Calculated properties

MoAs2 (space group C2/m), Ca substituting for Mo, 8.33% Ca by MS0 => average DOS within approximately ±0.4 eV of the Fermi level 0.364 states/eV per atom
CrBr<sub>2</sub> (space group P4<sub>2</sub>/mnm, tetragonal), (001)-oriented surface, 3.7 Å film by HSE06 hybrid DFT (remark: doubtful: it includes the strain energy of another functional's geometry) => surface energy 0.20 J/m^2
Ni<sub>5</sub>Co<sub>6</sub>Ir (space group Immm, orthorhombic), (001)-oriented surface, 5.2 Å film by DFT (PBEsol) => surface energy 2.89 J/m^2
Au<sub>5</sub>PdCa<sub>6</sub> (space group Cmmm, orthorhombic), (010)-oriented surface, 22.6 Å film by HSE06 hybrid DFT => work function Φ 2.87 eV